We ran DFT (r2SCAN) on interstitial silver in Ta<sub>2</sub>AlC (P6<sub>3</sub>/mmc, hexagonal) and found that its μ(Ag) is 0 μB, its relaxation volume is 14.9 Å^3, its shortest Ag-Al interatomic distance is 2.30 Å and its shortest Ag-Ta interatomic distance is 2.85 Å.